Computed values

r²SCAN+rVV10 predicts that the (116) facet of AuAs₂P (No. 122) has a surface energy of 0.45 J m-2.
r2SCAN meta-GGA predicts that the (112̄0) facet of Nb₄V₃Mn₁₁ (No. 164) has a surface energy of 2.09 J m-2.